When a (101)-oriented surface of MgP$_2$ in #96 (terminated by Mg (out of MgP), with P (out of MgP) and P beneath, from the bulk band edges) is calculated with r²SCAN, the electron affinity is 3.5 eV.
When a (011)-oriented surface of MoGd$_3$O$_7$ in #19 (terminated by half a plane of O, with O, O, 2 O, 2 O, 3 Gd, 2 Mo, 3 Gd, 2 O, 2 O, O, O, 2 O and 2 O beneath, from the bulk band edges) is calculated with r²SCAN+U, the electron affinity is 3.4 eV.
When a (010)-oriented surface of VSb$_2$O$_5$ in #62 (O-terminated, with Sb beneath, from the bulk band edges) is calculated with r²SCAN+U, the electron affinity is 3.3 eV.
We ran r²SCAN on the (001) surface of CaSi(PO4)2 in C2/m (ending in half a plane of Ca over O, from the bulk band edges) and found that its electron affinity is -1.3 eV.